Calculated properties

Compound & Case & Method & Remark & Change in the ferromagnetic slab's spin moment on coating [μB per molecule] \\
\hline
unmodified cobalt (0001) & ordered monolayer of the alkyne C10H18 (R-C≡CH → RCC* + ½ H2, R = octyl), grafting density 4.76 molecules/nm², 1 per simulation cell & rev-vdW-DF2 & not checked against measurements; uncertain by about 0.2 μB & -1.5 \\